Crystal  Case  Theory  Remark  Most negative segregation energy among the sites, from the most stable site in bulk Ru (negative = attractive) [eV]
Ni solute at the (10-13)[1-210] STGB in hcp Ru  1.5 solute atoms per nm²  RPBE  the same calculation in r2SCAN missed its lab check  -0.41